- rhombohedral Cl4 Cs1 Mn1 (R-3): PBE ΔHf -1.40 eV atom⁻¹
- hexagonal In1 Y3 (P6₃/mmc): r2SCAN max. atomic moment 0.38 μ_B, saturation magnetic polarisation Js 0.18 T, magnitude of the spin polarization at the Fermi level 63 %, lowest energy among non-FM spin configurations, referenced to FM 11 meV per magnetic atom
- triclinic Be1 F9 Ni2 (P1), element: Ni: r2SCAN+U+V mean Hubbard parameter U from r2SCAN linear-response calculations 6.70 eV, average metal–ligand intersite Hubbard V from linear response (r2SCAN) 0.96 eV
- tetragonal B2 Ge1 Hf1 Nb4 (I4/mcm): r2SCAN mass density 9.08 g/cm^3, cohesive energy (E_coh) 6.62 eV atom⁻¹, density of states at the Fermi level 0.59 per eV per atom